First-principles data

HSE06 predicts that a defect pair of C incorporated on the O sublattice and the K interstitial in α-quartz SiO2 (space group P3_221) (spin state with total moment 2 μB for defect charge +1 and 1 μB for defect charge 0, metastable form of the defect at charge +1) (remark: a lower electronic state was found; such values missed their lab check) has a ΔE_rel at q = +1, initial geometry q = 0 of 1.90 eV and a ΔE_rel at q = 0, initial geometry q = +1 of 1.46 eV.
PBEsol (partly with r2SCAN force constants) + T-matrix and Boltzmann transport predicts that As incorporated on the N sublattice in hexagonal InN (defect charge q = 0, orientation-averaged) (remark: the same calculation in r2SCAN missed its lab check; the host's gap nearly or wholly closes in this functional) has a lattice thermal conductivity κ_L (300 K, 1e17 defects/cm³) of 112 W/(m·K), a phononic thermal conductivity at 300 K with 1 × 10¹⁸ defects per cubic centimeter of 109 W/(m·K), a lattice thermal conductivity κ_l (300 K, 1e19 defects/cm³) of 93.1 W/(m·K), a κ_latt(300 K) at a defect concentration of 1×10²⁰ cm⁻³ of 53.2 W/(m·K) and a phononic thermal conductivity at 300 K with 1 × 10²¹ defects per cubic centimetre of 19.7 W/(m·K).